Relaxed structures from a DFT study of the gas-phase protolysis RhCl(PF3)2 + HN(CH3)2 → Rh(N(CH3)2)(PF3)2 + HCl

They can include metastable forms and fragments. Learned potentials proposed many of the starting structures.

The reactants' complex (2 C, 1 Cl, 6 F, 7 H, 1 N, 2 P and 1 Rh atoms, singlet), relaxed in ωB97X-D3(BJ):
20
pbc="F F F"
Rh -0.575 -0.204 0.717
Cl 0.38 -0.396 2.84
F -2.632 1.013 -1.406
P -1.495 -0.037 -1.183
F -2.236 -1.269 -1.797
F -0.626 0.331 -2.44
F -3.757 -0.727 0.878
P -2.423 -0.648 1.692
F -2.903 0.308 2.817
F -2.54 -1.999 2.447
C 1.684 1.576 -0.375
H 1.189 1.728 -1.344
H 2.764 1.767 -0.495
H 1.268 2.285 0.353
N 1.439 0.202 0.095
H 1.859 0.106 1.02
C 2.04 -0.813 -0.786
H 3.124 -0.642 -0.907
H 1.876 -1.809 -0.354
H 1.564 -0.771 -1.775
